First-principles data

Within MACE-MPA-0 (machine-learned potential), FeNi₄Zn₂Sn (space group P4/mmm) (remark: not the ground state; doubtful: it relaxed to a cell whose proportions differ from the given one's by over 8%) is found to have a Hill-averaged shear modulus GH of 48.59 GPa, a polycrystalline Young's modulus (Hill) of 131.1 GPa, a c11 of 207.2 GPa, a c12 of 77.48 GPa, a c13 of 143.2 GPa and a c33 of 186.0 GPa.

Ti₃VRu₂Si₄ (space group Amm2) ([010] axis strained uniaxially by -1.5%) was studied in PBEsol+DMFT, where its largest lasting magnetic moment of any d shell in the paramagnetic regime equals 0.869 μ_B, its maximum instantaneous local moment of a d shell equals 2.054 μ_B and its effective mass enhancement equals 1.617.

Ti₄Pd₃Pt (space group Fmm2) was studied in LDA, where its mean density of states in a window of roughly ±0.2 eV centred on EF equals 1.173 states/eV per atom.

Within SevenNet-l3i5 (machine-learned potential), Sc₂Hf₂O₇ (space group Fd3̄m) is found to have a formation enthalpy of -3.34 eV per atom.

Within HSE06, Rh₈Ge (space group I4/mmm) (-1.5% isotropic strain within the (110) plane) is found to have a mean density of states in a window of roughly ±0.2 eV centred on EF of 1.002 states/eV per atom.

Fe₅Pt₄Ni (space group P4/mmm) was studied in rev-vdW-DF2, where its mean density of states in a window of roughly ±0.2 eV centred on EF equals 0.700 states/eV per atom, its near-EF spin polarization equals -40.23 % and its maximum spin magnetic moment on a single atom equals 2.793 μ_B.

Within r²SCAN, NbCo₂Si (space group Fm3̄m) is found to have a mean density of states in a window of roughly ±0.2 eV centred on EF of 0.346 states/eV per atom, a ⟨vF⟩ of 4.391 10⁵ m/s, a near-EF spin polarization of 76.99 % and a maximum spin magnetic moment on a single atom of 1.396 μ_B.

HfSn2SiO8 (space group Pmmm) was studied in WC (remark: doubtful: it includes the strain energy of another functional's geometry), where its configurational energy (Immm ordering taken as zero) equals 57.21 meV atom⁻¹.

NpMn₂Si₂ (space group I4/mmm) was studied in LDA, where its magnetization M equals 1.30 μB/atom.

Within rev-vdW-DF2, MoSnO₂ (space group P3m1) is found to have a reflectivity at 589 nm of 80.72 %, a RI at 589 nm of 0.944, an extinction coefficient κ (λ = 589 nm) of 3.976, a RI at 193 nm of 2.406 and an extinction coefficient κ (λ = 193 nm) of 1.526.

Within PET-OMat-S (machine-learned potential), K₄WO₅ (space group I4) (+1% isotropic strain within the (110) plane) is found to have a volume per atom of 18.9 Å³ per atom.

InAlSbAs (space group Pmm2) was studied in LDA (remark: without LO-TO splitting), where its highest optical phonon frequency at Γ equals 333 1/cm.

Within MS-PBEl, Sc4ZrFe5 (space group P4/mmm) (at 6 GPa) is found to have a magnetization M of 0.39 μB/atom.

Cs₃ScF₆ (space group Fm3̄m) was studied in SCAN+rVV10, where its formation enthalpy equals -3.58 eV per atom.

Within LAK, AgCu (space group P4/mmm) (remark: doubtful) is found to have a ⟨vF⟩ of 12.60 10⁵ m/s.

Within WC, Ta₃NbMo₂ (space group P4/mmm) is found to have a mean density of states in a window of roughly ±0.4 eV centred on EF of 0.978 states/eV per atom.

Within rVV10, C10H6Se2 (space group P-1) is found to have a harmonic average of the effective mass of holes over crystal directions of 1.926 m_e.

Within revTPSS, YPd₅Se (space group P4/mmm) (remark: doubtful) is found to have a RI at 589 nm of 2.938 and an extinction coefficient κ (λ = 589 nm) of 3.166.

K₂Li₂HfS₄ (space group C2/m) ([010]–[001] shear strain: +3.38%) was studied in r²SCAN (remark: doubtful), where its me* equals 0.55 m_e.

Within PBEsol, Cr₅Ir (space group P4/mmm) (+3% isotropic strain within the (001) plane) (remark: doubtful) is found to have a length of lattice vector a of 2.901 Å, a c-axis lattice parameter of 8.606 Å, a density of 10.37 g cm⁻³, a mean nearest-neighbor separation of 2.462 Å, a shortest Cr–X distance (X in the first shell) of 2.419 Å and a longest Cr–neighbour distance in the first coordination sphere of 2.901 Å.

FePd7 (space group I4/mmm) was studied in HSEsol, where its volume per atom equals 14.2 Å³ per atom.

Within rVV10, C₆F₈O₄ (space group P1̄) ([100] axis strained uniaxially by -1.5%) is found to have a computed lowest direct bandgap of 2.994 eV.

Al₂GeS (space group I4̄2d) (P = 2 GPa) was studied in PBEsol, where its me* equals 0.29 m_e.

Within LDA, CaHfSiGeO₇ (space group P1) (remark: doubtful: it includes the strain energy of another functional's geometry) is found to have a formation enthalpy of -3.10 eV per atom.